Experimentally, Sc (P63/mmc) has a density of 3 g/cm³ (298 K) and a cohesive energy of 3.9 eV per atom (hcp). GGA-PBE predicts that hcp scandium has a density of 3.03 g/cm³, a cohesive energy of 4.12 eV/atom and a states at Fermi level of 2.09 per eV per atom.
r2SCAN meta-GGA predicts that HfCu2Si2 (space group I4/mmm) has a density of 8.57 g/cm³, an energy above competing phases of 16 meV/atom, a cohesive energy of 5.09 eV/atom and a states at Fermi level of 0.21 per eV per atom.
r2SCAN meta-GGA predicts that dilithium tetrachlorozincate (Li2ZnCl4) (space group I4/mmm) has a density of 2.79 g/cm³ and a cohesive energy of 3.13 eV/atom.
r2SCAN meta-GGA gives AcAuSb (space group P63/mmc) a density of 10.30 g/cm³, an energy above competing phases of 27 meV/atom, a cohesive energy of 4.25 eV/atom and a states at Fermi level of 0.05 per eV per atom.
GGA-PBE gives AcCo (space group Cmcm) (without spin polarization) a density of 8.89 g/cm³, a cohesive energy of 4.33 eV/atom and a states at Fermi level of 0.80 per eV per atom.
r2SCAN meta-GGA predicts that RaBaPt2P2 (space group P21) has a density of 8.75 g/cm³, an energy above competing phases of 5 meV/atom, a cohesive energy of 4.79 eV/atom and a states at Fermi level of 0.04 per eV per atom.
r2SCAN meta-GGA gives Y10Mg11In12O44 (space group P-1) a density of 5.19 g/cm³ and a cohesive energy of 5.55 eV/atom.
GGA-PBE predicts that BaMo4P4 (space group Cmmm) has a density of 6.12 g/cm³, an energy above competing phases of 213 meV/atom, a cohesive energy of 5.05 eV/atom and a states at Fermi level of 0.72 per eV per atom.
r2SCAN+rVV10 gives Ge2TeSeS2 (space group P1) a density of 4.21 g/cm³, an energy above competing phases of 21 meV/atom and a cohesive energy of 3.51 eV/atom.
r2SCAN+rVV10 predicts that Ag4IBr3 (space group Pm-3m) has a density of 6.70 g/cm³, an energy above competing phases of 9 meV/atom and a cohesive energy of 2.71 eV/atom.
Measurements on RbOH (orthorhombic) find a density of 3.2 g/cm³ (298 K). r2SCAN meta-GGA gives rubidium hydroxide (RbOH) (space group Pnma) a density of 3.38 g/cm³ and an energy above competing phases of 16 meV/atom.
r2SCAN meta-GGA gives ZrTiSb2 (space group P21) a density of 7.44 g/cm³, an energy above competing phases of 48 meV/atom, a cohesive energy of 4.51 eV/atom and a states at Fermi level of 0.49 per eV per atom.